DFT results

1. a-InGaZnO4, O atom (of a hydroxyl; neighbours Ga at 2.02 Å (which has 5 O), Zn at 2.02 Å (5 O), Ga at 2.08 Å (5 O); H at 0.970 Å; 0.97 Å from the defect) at interstitial H (charge +1; as a hydroxyl; nearest metals Ga at 2.4 Å, Ga at 2.7 Å, Zn at 2.7 Å, Ga at 2.8 Å and Ga at 3.2 Å): r²SCAN with half a core hole (remark: such values missed their lab check; a learned potential made the glass; includes a lasting rearrangement of the glass) shift of the onset of the O K-edge absorption (relative to the same atom without the defect) 1.89 eV, shift of the centroid of the O K-edge absorption (relative to the same atom without the defect) 1.21 eV